- clean Si(100)-p(2×2) buckled-dimer surface after addition of 5.1 HCl per nm², recoil ejection of Cl from the surface, Cl knocked outward at 0° to the surface normal, no atom higher, 1 Cl-Si bond to the substrate, 1.18 nm² supercell at 0 K: HSE06 on r2SCAN geometries (remark: the same calculation in r2SCAN missed its lab check on differences between elements' cohesive energies) frozen-atom removal energy (to take neutral Cl far away with every atom frozen) 4.20 eV